Simulation summary

According to PBEsol on r2SCAN+rVV10 geometries, a substrate-free Hf$_{0.5}$Zr$_{0.5}$O$_{2}$ film 6 cation layers thick, cut parallel to the ($\bar{1}$11) plane of the monoclinic P21/c crystal (Hf and Zr in alternate planes, bare, doped with 1 La for Hf and 1 F for O per 44 Å² cell, dopants in the second cation layer) (remark: the same calculation in r2SCAN+rVV10 missed its lab check) has a segregation energy from the film's middle (negative if favorable) of -0.044 eV per La.